First-principles data

When Hf2Zn (space group I4/mmm) is calculated with r2SCAN meta-GGA, the G-modulus is 65 GPa and the E-modulus is 166 GPa.